Calculated properties

Q: What does rev-vdW-DF2 give for NbTiP2(100) surface (Imm2, No. 44) (9.9 Å thick film)?
A: The DOS within ~0.2 eV of EF is 0.824 states/eV per atom.